| formula | case | functional | remark | segregation energy from a substitutional site in bulk Ru (negative if bound) (most stable site) [eV] |
|---|---|---|---|---|
| Ta at the (213̄1) TB in hcp Ru | Γ = 1/0.93 atoms/nm² | RPBE | the same calculation in r2SCAN missed its lab check | -0.54 |